DFT results

Q: What does HSE06 ΔSCF on r²SCAN+rVV10 geometries give for a C atom (bonded to 3 H and C; 0.4 Å above the adsorbate-free surface's top heavy atom) of intact adsorbed SiMe3(NEt2) on dehydrated amorphous SiO₂ with strained, exposed Si sites and 1.4 free OH/nm² (coverage 0.69 per nm²) (remark: its lab check passed, but had no case like this; one small patch, and a learned potential made the glass; the surface is metastable, as it has a lower form)?
A: The core-level C 1s binding energy (from the vacuum level of the adsorbate-free surface, calibrated to one measured line) is 290.50 eV.